DFT results

Calculations on an O atom (bonded to 2 Ga and 2 Zn at 1.85 to 2.43 Å) in amorphous mixed oxide of indium, gallium and zinc in the atomic proportions 1:3:6 (quenched structure 4, no defects) with r2SCAN with semicore states (remark: such values missed their lab check; a learned potential made the glass) yield a quadrupole coupling C_Q of ¹⁷O of 3.54 MHz.
Calculations on the reaction Ru(acac)(CO)* → Ru(acac)* + CO* on Ru/Si-terminated CsCl-type RuSi(110) (acac: acetylacetonate) with harmonic transition-state theory on rev-vdW-DF2 (remark: this method missed its lab check on barriers) yield a log10 of the forward rate constant in s⁻¹ (200 °C) of 4.2, a log10 of the forward rate constant in s⁻¹ (300 °C) of 5.9, a log10 of the forward rate constant in s⁻¹ (400 °C) of 7.0 and a log10 of the backward rate constant in s⁻¹ (300 °C, per site at unit coverages) of 9.0.
With r2SCAN+rVV10, we obtain for a free-standing (-101) film of 8 cation layers cut from monoclinic (P21/c) ZrO2 (with 3 HCl taken up on each face per 35 Å² cell) (remark: not checked against measurements) a surface energy (mean of both faces, relative to the crystal and free HCl at 0 K) of -0.34 J/m2, an energy relative to the bulk monoclinic (P21/c) phase and free HCl at 0 K of -93.5 meV per cation and an energy change from the bare film (per HCl taken up, negative if favorable) of -1.467 eV.
With HSE06-D3(BJ)//r2SCAN+rVV10, we obtain for the reaction PhSH → SPh* + H* (by S-H scission, opening one of the surface's Si-N bonds; PhSH = benzenethiol) on amorphous Si3N4 with 4.3 NH2 and 4.3 NH per nm² (1.16 nm² cell) (remark: r2SCAN+rVV10 missed its lab check on barriers; a lower path may exist; its edge-sharing tetrahedra may be unusually reactive; one patch of a glass that a learned potential made; the slab has a lower form) an activation barrier (from the adsorbed state) of 0.70 eV and a transition-state energy (relative to the separated reactants) of -0.27 eV.
With harmonic transition-state theory on RPBE//rev-vdW-DF2, we obtain for WOF(a) → WF(a) + O(a) on the Si-terminated (112) face of the tetragonal polymorph of WSi₂ (remark: the surface itself rearranges) a log10 of the backward rate constant in s⁻¹ (300 °C, per site at unit coverages) of 4.3.
With r2SCAN on HSE06 geometries, we obtain for the As-vacancy pair (As_N–v_Ga) in GaN (charge -2, spin 1/2, about Cs symmetry, nucleus: Ga with 4 N at 1.87 to 2.00 Å, 3.93 Å from the atom with the most spin, mean of 2 alike) (remark: the isotropic part lacks core polarization; in a test radical the isotropic part was over 25% off the all-electron value) an isotropic ⁶⁹Ga hyperfine coupling a of -19.6 MHz and an axial ⁶⁹Ga hyperfine coupling b (A∥ = a + 2b) of 1.27 MHz.
Calculations on gaseous C6H5F (name: fluorobenzene) with B2GP-PLYP-D3(BJ)//ωB97X-D3(BJ) yield a vertical ionization energy of 9.33 eV and an adiabatic ionization energy of 9.10 eV.
With HSE06 hybrid DFT, we obtain for O vacancy near the amorphous HfO₂/amorphous InGaZn₄O₇ interface (depth in a-InGaZn₄O₇ = 0.6 Å, relative to interface 1) (remark: one site in one model; one charge is only metastable; the glass itself may hold the carrier; this method missed its lab check) a transition level above valence band of amorphous InGaZn4O7 (+1/0) of 2.52 eV.
Calculations on an In atom (neighbours O at 2.06, 2.07, 2.18, 2.22 and 2.27 Å; nearest metal Ga at 3.07 Å; 5.11 Å from the defect) at an O vacancy (charge +1; the missing O was bonded to 1 In, 2 Ga and 1 Zn; nearest metals Ga at 1.9 Å, Ga at 2.1 Å, In at 2.3 Å, Zn at 2.5 Å and Ga at 2.9 Å) in low-density amorphous InGaZnO₄ (4.75 g/cm³) with r2SCAN meta-GGA (remark: not checked against measurements; a learned potential made the glass; this method's Ga and In couplings were 30 to 70% too small in two measured radicals; the isotropic part lacks core polarization; this form is never the stable one in HSE06) yield an isotropic ¹¹⁵In hyperfine coupling of 166 MHz, a principal ¹¹⁵In hyperfine value (smallest in size) of 163 MHz, a principal ¹¹⁵In hyperfine value (middle in size) of 164 MHz and a principal ¹¹⁵In hyperfine value (largest in size) of 170 MHz.
Calculations on an isolated pair of neutral Se and Hg atoms (lowest electronic state found, head-on collision, by centre-of-mass energy) with scalar-relativistic LDA (remark: not checked against measurements) yield a distance of closest approach (at 1 eV) of 1.923 Å, a distance of closest approach (at 3 eV) of 1.823 Å, a distance of closest approach (at 10 eV) of 1.642 Å, a distance of closest approach (at 30 eV) of 1.428 Å, a distance of closest approach (at 100 eV) of 1.169 Å and a distance of closest approach (at 300 eV) of 0.938 Å.
With r2SCAN meta-GGA, we obtain for Sn on Ga's site with added H near the interface of amorphous Al2O3 on amorphous InGa3Zn2O8 (6.3 Å into the amorphous InGa3Zn2O8 from interface 1) (remark: one site in one model; shallow levels aren't counted; includes a wider rearrangement of the stack; its depth differs with its charge) a stable charge across the gap of amorphous InGa3Zn2O8 of 2 e.
Calculations on gaseous TaCl4(OtBu)⁻ (doublet, anion of: (tert-butoxo)tetrachlorotantalum) with ωB97X-D3(BJ) yield a highest Hirshfeld spin population on one Cl atom of 0.06 and a Hirshfeld spin population on the tert-butoxo ligand of 0.00.
With r2SCAN ΔSCF on r2SCAN+rVV10 geometries, we obtain for a C atom (bonded to 3 H and O; one of 4 alike) of intact adsorbed Sn(OMe)4 on OH-terminated α-cristobalite SiO₂(101) bearing 4.9 single Si–OH groups per square nanometer (θ = 0.61 nm⁻²) (remark: its lab check passed, but had no case like this) a core-level C 1s binding energy (from the vacuum level of the adsorbate-free surface, calibrated to one measured line) of 291.55 eV.
With r2SCAN+rVV10, we obtain for the reaction RuO4 → RuO3* + O* at a full inhibitor layer of benzotriazole (bound by benzotriazole → C6H4N3* + ½ H2; 4.7 per nm²) on clean Cu(111) (cell footprint 1.48 nm²) (remark: not checked against measurements; the inhibitors move aside, over an unknown barrier; the top may be a constrained point on the way into the layer) a transition-state energy (relative to the separated reactants) of 0.61 eV and a shift of the transition-state energy by the inhibitor (inhibited less uninhibited surface, each at its best site) of 3.42 eV.
Calculations on As substituting for Si at the (0001) triple Shockley-type stacking fault, (5,3) in Zhdanov notation, in SiC in P6₃mc, No. 186 (4H stacking, Zhdanov indices ordered towards the Si face, total charge +1 e) with r2SCAN (VASP) (remark: not checked against measurements; uncertain by about 0.01 eV from the potential step across the fault) yield a segregation energy (on the site nearest the fault plane, negative if bound, from the bulk's cubic site, from the side of the polar fault on which the guest's energy is lower) of 0.153 eV and a segregation energy (on the lowest site near the fault, negative if bound, from the bulk's cubic site, from the side of the polar fault on which the guest's energy is lower) of 0.085 eV.
With HSE06 on r2SCAN geometries, we obtain for a Ga atom (neighbours O at 1.88, 1.89, 1.94, 1.98 and 1.99 Å; nearest metal Ga at 2.80 Å; 2.9 Å from the defect) at interstitial H (charge 0; as H on metal; nearest metals Ga at 2.1 Å, Ga at 2.2 Å, Ga at 2.9 Å, Ga at 2.9 Å and In at 3.1 Å) in amorphous In-Ga oxide (In:Ga = 1:5) (remark: a learned potential made the glass; the structure isn't a minimum in HSE06; this form is never the stable one in HSE06) a net s spin on the atom (in its PAW sphere) of -0.001 electrons, a net p spin on the atom (in its PAW sphere) of -0.002 electrons and a net d spin on the atom (in its PAW sphere) of 0.001 electrons.
With HSE06 on r2SCAN geometries, we obtain for a Zn atom (bonded to 4 O; 3.66 Å from the defect) at an O vacancy holding one H (charge -1; as H on metal; the missing O was bonded to 1 In and 2 Zn; nearest metals Zn at 1.9 Å, Zn at 2.2 Å, In at 2.4 Å, In at 2.8 Å and Zn at 3.1 Å) in amorphous mixed oxide of indium, gallium and zinc in the atomic proportions 2:1:3 (remark: such values missed their lab check; a learned potential made the glass; it may ionize in a larger cell; metals trap two of the electrons, and in HSE06 such forms are almost never as stable as charge +1) a quadrupole coupling C_Q of ⁶⁷Zn of 28.7 MHz.
With r2SCAN on HSE06 geometries, we obtain for Cr on Ga's site in β-Ga2O3 in C2/m (charge +2, spin 1/2, on the Ga site with 4 O at a mean 1.84 Å, about Cs symmetry, nucleus: O with 1 Cr at 1.69 Å and 1 Ga at 2.14 Å, 1.69 Å from the atom with the most spin) (remark: the sign means little, as η is near 1) a quadrupole coupling eQVzz/h of ¹⁷O of 2.33 MHz.
With PBE0-D3(BJ)//ωB97X-D3(BJ), we obtain for the gas-phase dissociative electron attachment e⁻ + InMe(dmae) → InMe + dmae⁻ (dmae: 2-dimethylaminoethoxo) (remark: not checked against measurements) a thermochemical threshold energy at 0 K of 0.66 eV.
Calculations on MgHg2 in I4/mmm (r2SCAN structure) with HSE06 hybrid DFT yield a product ρλ of resistivity and mean free path (constant mean free path, along a) of 11.4 ×10⁻¹⁶ Ω m², a product ρλ of resistivity and mean free path (constant mean free path, along c) of 17.1 ×10⁻¹⁶ Ω m² and a product ρλ of resistivity and mean free path (constant mean free path, from the conductivity's mean over directions) of 12.8 ×10⁻¹⁶ Ω m².
With DFT-LDA, we obtain for wurtzite Al0.75Sc0.25N with Zr on 6.25% of the cation sites and compensating vacancies on 2.08% of the cation sites ((0001) film at +1% biaxial strain, one quasi-random Al32Sc12Zr3N48 cell) (remark: not checked against measurements) a static permittivity perpendicular to c (at fixed strain) of 10.16 and a static permittivity along c (at fixed strain) of 16.99.
With rev-vdW-DF2, we obtain for Mo(CH2CHCH2)Cp(CO)2 adsorbed on Mo(110) precovered with 2.9 CH2CHCH2 per nm² (1.75 nm² cell) (remark: the layer rearranges into a higher form than its reference, and a lower one may exist; an adsorbed state may be short-lived; the search may have missed a lower arrangement of the layer) a shortest bond from adsorbate Mo to surface Mo of 2.70 Å, a shortest bond from adsorbate C to surface Mo of 2.08 Å, a shortest bond from adsorbate O to surface Mo of 2.17 Å, a longest Mo-C bond length within the adsorbate of 2.47 Å, a longest C-C bond length within the adsorbate of 1.53 Å and a longest C-O bond length within the adsorbate of 1.37 Å.
With r2SCAN meta-GGA, we obtain for an O vacancy defect (v_O) in HfO₂ in Pca2₁, No. 29 (O site, CN = 4 (Hf), d_avg = 2.18 Å, M = 0 μB (q = 0), 1 μB (q = -1)) (remark: from an extrapolated curve; such barriers missed their lab check, and real ones can be far lower) a classical capture barrier from the configuration-coordinate curves (electron capture at charge 0) of 0.02 eV and a Marcus capture barrier (electron capture at charge 0) of 0.03 eV.
Calculations on a (111) superlattice of rock-salt MgO and CaO (1 and 1 cation planes in turn, stress-free, space group R-3m, pseudocubic axes a ≤ b ≤ c) with PBEsol on r2SCAN+rVV10 geometries (remark: this method missed its lab check) yield an optical permittivity along a of 3.66, an optical permittivity along b of 3.66 and an optical permittivity along c of 3.66.